DFT results

Crystal & Symmetry & Theory & E$_b$ (hydrogenic donor) [meV] & Orbit radius of a donor electron in the hydrogenic model [Å] & Effective static dielectric constant seen by a point charge \\
\hline
monoclinic Ba$_2$Sn$_3$S$_8$ & C2/m & DFT (r2SCAN) & 35.6 & 16.0 & 12.7 \\